Simulation summary

- reduced-density amorphous InGaZnO$_{4}$ (ρ = 4.75 g cm⁻³), O atom (neighbours Ga at 1.86 Å (which has 4 O), Ga at 1.88 Å (3 O), In at 2.15 Å (5 O); 2.36 Å from the defect) at an O vacancy (charge +1; the missing O was bonded to 2 In and 1 Ga; nearest metals Ga at 1.7 Å, In at 2.3 Å, In at 2.3 Å, Ga at 3.3 Å and Zn at 3.3 Å): HSE06 on r2SCAN geometries (remark: not checked against measurements; a learned potential made the glass; this form is never the stable one in HSE06) one-third of the trace of the ¹⁷O hyperfine tensor -134 MHz, principal value of A(¹⁷O) with the smallest magnitude -126 MHz, ¹⁷O HFC tensor principal value of intermediate magnitude -128 MHz, principal ¹⁷O HFCC (largest in magnitude) -149 MHz